1. TiV3 (100) surface (P4/nmm, no. 129), 4.5 Å film: r2SCAN+rVV10 surface energy per unit area 2.6 J m⁻²
2. Ti4TaRu (010) surface (C2/m, no. 12), 6.7 Å film: optB88-vdW (remark: doubtful: it includes the strain energy of another functional's geometry) surface energy per unit area 2.3 J m⁻²
3. MgRuIrSn (110) surface (F-43m, no. 216), 6.7 Å film: DFT-LDA (remark: doubtful: it includes the strain energy of another functional's geometry) surface energy per unit area 2.1 J m⁻²
4. RbAlO2 (110) surface (I-42d, no. 122), 7.9 Å film: r²SCAN surface energy per unit area 1.3 J m⁻²
5. beta-TiCu4 (100) surface, 4.5 Å film: PET-MAD-S 1.6 (machine-learned potential) surface energy per unit area 1.8 J m⁻²
6. RuRh3 (P63/mmc), (0001) surface, 6.5 Å film: GGA-PBEsol surface energy per unit area 2.6 J m⁻²
7. Co2Ni3 (0001) surface (R-3m, no. 166), 10.0 Å film: r²SCAN surface energy per unit area 2.0 J m⁻²
8. Sc2TiO5 (001) surface (Cmcm, no. 63), 20.0 Å film: r²SCAN surface energy per unit area 1.2 J m⁻²